We ran LAK on r2SCAN geometries on a Zn atom (bonded to 4 O; 3.49 Å from the defect) at an O vacancy (charge 0; the missing O was bonded to 1 Ga and 3 Zn; nearest metals Zn at 1.4 Å, Ga at 1.7 Å, Zn at 2.5 Å, Zn at 2.7 Å and Zn at 2.8 Å) in amorphous Ga-Zn-O with Ga:Zn = 1:2 (remark: such values missed their lab check; a learned potential made the glass; the sign means little, as η is near 1) and found that its quadrupole coupling C_Q of ⁶⁷Zn is 22.5 MHz.

We ran r2SCAN with semicore states on a Zn atom (bonded to 4 O at 1.92 to 2.00 Å) in amorphous Ga-Zn-O with Ga:Zn = 5:1 (pristine, quenched model 5) (remark: such values missed their lab check; a learned potential made the glass; the sign means little, as η is near 1) and found that its quadrupole coupling C_Q of ⁶⁷Zn is -14.1 MHz.

We ran HSE06 on r2SCAN geometries on a Zn atom (bonded to 4 O; to 5 O without the defect; 2.71 Å from the defect) at an O vacancy (charge +2; the missing O was bonded to 2 Ga and 2 Zn; nearest metals Ga at 2.1 Å, Ga at 2.3 Å, Zn at 2.4 Å, Zn at 2.7 Å and Ga at 3.6 Å) in amorphous Ga-Zn-O with Ga:Zn = 2:1 (remark: such values missed their lab check; a learned potential made the glass) and found that its quadrupole coupling C_Q of ⁶⁷Zn is 20.8 MHz.

We ran r2SCAN with semicore states on a Zn atom (bonded to 4 O at 1.91 to 2.11 Å) in amorphous Ga-Zn-O with Ga:Zn = 1:1 (pristine, quenched model 4) (remark: such values missed their lab check; a learned potential made the glass) and found that its quadrupole coupling C_Q of ⁶⁷Zn is -31.6 MHz.

We ran LAK on r2SCAN geometries on a Zn atom (bonded to 5 O at 1.97 to 2.27 Å) in amorphous In-Ga-Zn oxide (In:Ga:Zn = 1:3:2) (defect-free, quenched sample 6) (remark: such values missed their lab check; a learned potential made the glass) and found that its quadrupole coupling C_Q of ⁶⁷Zn is 23.2 MHz.

We ran r2SCAN with semicore states on a Zn atom (bonded to 4 O at 1.98 to 2.07 Å) in amorphous Ga-Zn-O with Ga:Zn = 1:5 (pristine, quenched model 6) (remark: such values missed their lab check; a learned potential made the glass) and found that its quadrupole coupling C_Q of ⁶⁷Zn is 14.1 MHz.

We ran r2SCAN with semicore states on a Zn atom (bonded to 4 O at 1.95 to 2.04 Å) in amorphous mixed oxide of indium, gallium and zinc in the atomic proportions 1:1:4 (pristine, quenched model 5) (remark: such values missed their lab check; a learned potential made the glass; the sign means little, as η is near 1) and found that its quadrupole coupling C_Q of ⁶⁷Zn is 18.0 MHz.

We ran HSE06 on r2SCAN geometries on a Zn atom (neighbours O at 2.03, 2.03 and 2.05 Å; H at 1.54 Å; nearest metal Zn at 2.67 Å; 1.54 Å from the defect) at an O vacancy with one H 2.2 Å away (charge -1; as H on metal; the missing O was bonded to 1 In and 3 Zn; the metals nearest to the vacant site are Zn at 1.5 Å, In at 1.9 Å, Zn at 2.4 Å, Zn at 2.5 Å and Zn at 3.7 Å) in amorphous mixed oxide of indium, gallium and zinc in the atomic proportions 2:1:2 (remark: such values missed their lab check; a learned potential made the glass; metals trap two of the electrons, and in HSE06 such forms are almost never as stable as charge +1) and found that its quadrupole coupling C_Q of ⁶⁷Zn is -33.3 MHz and its field-gradient asymmetry η is 0.72.

When a Zn atom (bonded to 4 O; 2.57 Å from the defect) at interstitial H (charge -1; as a hydroxyl; nearest metals Zn at 2.6 Å, Zn at 2.6 Å, Zn at 2.6 Å, Ga at 2.6 Å and Zn at 2.8 Å) in amorphous mixed oxide of indium, gallium and zinc in the atomic proportions 1:3:6 is calculated with LAK on r2SCAN geometries (remark: such values missed their lab check; a learned potential made the glass; it may ionize in a larger cell; metals trap two of the electrons, and in HSE06 such forms are almost never as stable as charge +1; includes a lasting rearrangement of the glass), the quadrupole coupling C_Q of ⁶⁷Zn is 43.1 MHz.

We ran LAK on r2SCAN geometries on a Zn atom (bonded to 4 O at 1.99 to 2.09 Å) (the lower in coupling of 2 such) in amorphous In-Zn oxide (In:Zn = 1:5) (defect-free, quenched sample 6) (remark: such values missed their lab check; a learned potential made the glass) and found that its quadrupole coupling C_Q of ⁶⁷Zn is -20.0 MHz.

When a Zn atom (bonded to 4 O; 3.34 Å from the defect) at an O vacancy holding one H (charge -1; as H on metal; the missing O was bonded to 1 Ga and 2 Zn; nearest metals Zn at 1.2 Å, Zn at 1.8 Å, Ga at 1.9 Å, Zn at 3.3 Å and Ga at 3.8 Å) in low-density a-InGaZnO$_4$ model with ρ = 5.53 g·cm⁻³ is calculated with HSE06 on r2SCAN geometries (remark: such values missed their lab check; a learned potential made the glass; it may ionize in a larger cell; metals trap two of the electrons, and in HSE06 such forms are almost never as stable as charge +1), the quadrupole coupling C_Q of ⁶⁷Zn is -29.4 MHz.

When a Zn atom (bonded to 4 O; 3.71 Å from the defect) at interstitial H (charge -1; as H on metal; nearest metals Zn at 1.5 Å, Zn at 1.8 Å, Zn at 1.9 Å, Zn at 2.9 Å and Zn at 3.4 Å) in amorphous mixed oxide of indium, gallium and zinc in the atomic proportions 2:1:3 is calculated with DFT (r2SCAN) (remark: such values missed their lab check; a learned potential made the glass; usually not the lowest form at this charge; includes a lasting rearrangement of the glass), the quadrupole coupling C_Q of ⁶⁷Zn is 10.0 MHz and the field-gradient asymmetry η is 0.61.